First-principles data

α-quartz SiO2(10-10) with a vicinal silanol density of 7.6 nm⁻², band of the symmetric C-H stretch of CH3 bonded to Si (3 modes per cell) at the reacting site after the step O-H* + SiMe3(NMe2) → O-SiMe3* + HNMe2, computational cell 1.3 nm² in area by HSE06-D3(BJ) (remark: such values missed their lab check in r2SCAN+rVV10; the product may have lower forms) → intensity-weighted mean harmonic frequency 3047 cm^-1